r2SCAN+rVV10 predicts that PtGe2Te2S2 (C2/m) has an effective mass m$_n$* for electrons 16° away from the c axis of 0.14 mₑ, a conduction-band effective mass along b of 0.15 mₑ and an electron eff. mass (16° off the (100) normal) of 0.32 mₑ.